PBEsol predicts that AlGa5In2N8 (space group Cm) has a unit cell dimension a of 21.95 angstrom, a b lattice parameter of 3.250 angstrom, a cell parameter along the c axis of 5.654 angstrom, a crystal density of 6.106 g/cm^3, a mean NN distance of 1.951 angstrom and a β (conventional cell) of 104.8 degrees.
PBEsol gives Fe2Mn3LiO8 (space group R3m) (external pressure of 6 GPa) a unit cell dimension a of 5.670 angstrom, a cell parameter along the c axis of 13.82 angstrom, a crystal density of 5.328 g/cm^3, a mean NN distance of 1.890 angstrom, a d_min(O–first shell) of 1.875 angstrom and a maximum distance from O to its first-shell neighbors of 1.936 angstrom.
PBEsol predicts that AgMgN (space group Pnma) (uniaxial strain ∥ [100]: +0.8%) has a unit cell dimension a of 7.660 angstrom, a b lattice parameter of 3.553 angstrom, a cell parameter along the c axis of 5.701 angstrom, a crystal density of 6.258 g/cm^3, a mean NN distance of 2.248 angstrom and a d_min(Mg–first shell) of 2.215 angstrom.
PBEsol gives wurtzite InN (space group P63mc) ((0001) plane strained biaxially by +1%) a unit cell dimension a of 3.567 angstrom, a cell parameter along the c axis of 5.660 angstrom, a crystal density of 6.860 g/cm^3, a mean NN distance of 2.164 angstrom, a d_min(In–first shell) of 2.164 angstrom and a maximum distance from In to its first-shell neighbors of 2.167 angstrom. As measured, unstrained InN (P63mc) has a = 3.533, c = 5.692 Å and a density of 6.88 g/cm³.